Computed values

Task: estimate the PET-OMat-S (machine-learned potential) result for WNi (space group P4/mmm) (-3.6% biaxial strain in the (001) plane).
Answer: wavenumber of the lowest-lying optical phonon at the Brillouin zone centre (negative if imaginary) 160.6 cm^-1

Q: What does GFN1-xTB (tight binding) give for monoclinic Mo4S3Se4Te (space group Pm) (remark: doubtful: it relaxed to a cell whose proportions differ from the given one's by over 8%)?
A: The wavenumber of the lowest-lying optical phonon at the Brillouin zone centre (negative if imaginary) is 27.15 cm^-1.